First-principles data

We ran harmonic transition-state theory on rev-vdW-DF2 on the reaction Ru(CH2CHCH2)2(cod)* + H* → Ru(CH2CHCH2)(cod)* + CH3CHCH2* on Ru(0001) (cod: 1,5-cyclooctadiene) (remark: this method missed its lab check on barriers) and found that its log10 of the forward rate coefficient in s⁻¹ per surface site at 200 °C, for unit coverages of the reactants is 1.2, its log10 of the forward rate coefficient in s⁻¹ per surface site at 300 °C, for unit coverages of the reactants is 3.4, its log10 of the forward rate coefficient in s⁻¹ per surface site at 400 °C, for unit coverages of the reactants is 5.0 and its base-10 logarithm of the per-site reverse rate constant in s⁻¹ at 300 °C and unit coverages is -15.7.
We ran HSE06//r2SCAN+rVV10 on HF-adsorbed fluorinated rutile TiO₂(110) (rearranged, terminal + bridging F, 5.2 HF/nm²) (in-plane supercell area: 1.15 nm2) (remark: a rebuilt layer, which a real surface needn't reach; sensitive to the slab's thickness) and found that its vacuum-level shift ΔE_vac from the unmodified surface, with the slab-interior potential as reference is 0.01 eV.
We ran PBE0-D3(BJ)//ωB97X-D3(BJ) on the gas-phase electron-impact dissociative ionization e + NbFCl₃ → NbFCl₂⁺ + Cl + 2e (remark: not checked against measurements) and found that its thermodynamic threshold (T = 0 K) is 12.26 eV.
When the etch step (*O)2Si(OH)2 + HBr(g) → (*O)2SiBr(OH) + H2O(g) (HBr replacing OH) on hydroxylated α-quartz SiO₂(0001) surface with a geminal silanol density of 9.7 OH/nm² (in-plane supercell area: 1.44 nm2) is calculated with rev-vdW-DF2//r2SCAN+rVV10 (remark: r2SCAN+rVV10 missed its lab check on barriers), the activation energy from the adsorbed state is 0.99 eV, the saddle-point energy relative to the separated reactants is 0.78 eV, the reverse activation energy from the adsorbed products is 0.40 eV and the overall activation energy with desorption included, taken as the largest climb from any state to a later one is 0.99 eV.
We ran LAK on r2SCAN geometries on an O atom (neighbours In at 2.15 Å (which has 5 O), In at 2.21 Å (5 O), In at 2.23 Å (6 O), In at 2.24 Å (6 O); 3.13 Å from the defect) at an O vacancy (charge +1; the missing O was bonded to 2 In and 2 Zn; nearest metals Zn at 1.8 Å, In at 2.1 Å, Zn at 2.2 Å, In at 2.9 Å and Zn at 3.0 Å) in amorphous indium-zinc oxide (1:3 In:Zn) (remark: not checked against measurements; a learned potential made the glass; it may ionize in a larger cell; this form is never the stable one in HSE06) and found that its isotropic hyperfine interaction constant of the ¹⁷O nucleus is -58.3 MHz, its smallest-magnitude principal value of the ¹⁷O hyperfine tensor is -48.3 MHz, its ¹⁷O HFC tensor principal value of intermediate magnitude is -48.6 MHz and its largest-magnitude ¹⁷O A-tensor principal component is -78.1 MHz.
When an In atom (neighbours O at 2.07, 2.19, 2.25, 2.26 and 2.59 Å; H at 1.84 Å; nearest metal In at 3.23 Å; 1.84 Å from the defect) at an O vacancy holding two H (charge 0; as two H on metals; the missing O was bonded to 4 In; nearest metals In at 2.0 Å, In at 2.1 Å, In at 2.9 Å, In at 3.2 Å and In at 3.6 Å) in amorphous-phase In₂O₃ is calculated with HSE06 on r2SCAN geometries (remark: such values missed their lab check, which had only other elements; a learned potential made the glass; the structure isn't a minimum in HSE06), the C_Q(¹¹⁵In) is 349 MHz and the electric-field-gradient (EFG) asymmetry η is 0.34.
When gaseous RuF5⁻ (quintet, anion of: ruthenium pentafluoride) is calculated with ωB97X-D3(BJ) (remark: a ground state's spin is unsure), the Ru partial atomic charge (Hirshfeld) is 0.76 e, the minimum Hirshfeld charge on a single F atom is -0.40 e, the most positive stockholder (Hirshfeld) charge of any F atom is -0.34 e, the integrated spin density on the Ru atom (Hirshfeld partitioning) is 3.06, the lowest Hirshfeld spin population on a single F atom is 0.16 and the maximum Hirshfeld spin population on a single F atom is 0.31.
When trimethylaluminium adsorbed on a full inhibitor layer of bis(dimethylamino)dimethylsilane (bound by SiMe2(NMe2)2 + H* → SiC4H12N* + C2H7N; 1.8 per nm²) on a-Al₂O₃ with an OH site density of 7.2 sites/nm² (1.11 nm² periodic slab model) is calculated with transition-state theory on optB88-vdW//r2SCAN+rVV10 (remark: not checked against measurements; one patch of a glass that a learned potential made; the slab has a lower form; with estimated vibrations), the Arrhenius activation energy for molecular desorption (250 °C) is 1.66 eV, the log10 of the molecular desorption rate constant in s⁻¹ at 150 °C is 0.0, the log10 of the molecular desorption rate constant in s⁻¹ at 250 °C is 3.8 and the log10 of the molecular desorption rate constant in s⁻¹ at 350 °C is 6.4.
We ran HSE06 on r2SCAN geometries on an O atom (bonded to 2 Ga and 1 Zn; 2.33 Å from the defect) at an O vacancy holding one H (charge +1; as H on metal; the missing O was bonded to 2 Ga and 1 Zn; nearest metals Ga at 1.8 Å, Ga at 2.0 Å, Zn at 2.7 Å, Zn at 2.9 Å and Zn at 3.2 Å) in amorphous InGaZnO4 (cooled at 3 K/ps) (remark: such values missed their lab check; a learned potential made the glass; the sign means little, as η is near 1) and found that its ¹⁷O quadrupole coupling C_Q (eQV_zz/h) is 5.66 MHz.
We ran r2SCAN+rVV10 on a single CH₄ molecule on freestanding graphene with a pore formed by removing one six-carbon ring and capping each of the 6 edge atoms with one H (at the transition state for permeation) and found that its 13th highest normal-mode frequency of the guest in the harmonic, frozen-sheet approximation is 350 1/cm and its 14th highest normal-mode frequency of the guest in the harmonic, frozen-sheet approximation is 318 1/cm.
We ran one-shot HSE06 on r2SCAN+rVV10 orbitals and geometries on a substrate-free Hf₀.₅Zr₀.₅O₂ film with a thickness of 8 cation layers, cut parallel to the (011) plane of the polar Pca21 crystal (polar axis c, Hf and Zr in alternate planes, at +3% biaxial strain, with 1 × (OH⁻ added on the positive face and H⁺ added on the negative face) per 40 Å² cell) (remark: this method missed its lab check; sensitive to the arrangement of H; the k-mesh can miss a band edge) and found that its IP (bulk VBM, P⁺ surface) is 8.28 eV and its bulk-referenced ionization potential of the negatively polarized surface is 6.51 eV.
We ran r2SCAN+rVV10 on P42/nmc tetragonal HfO₂, Ga on 18.8% of cation sites, compensating O vacancies on 4.69% of O sites (fully relaxed, single Hf₂₆Ga₆O₆₁ SQS) (remark: not checked against measurements; the tetragonal cell is distorted, and is tetragonal only on average) and found that its Hill-averaged bulk modulus is 198 GPa and its isotropic aggregate shear modulus, (G_V + G_R)/2 is 76 GPa.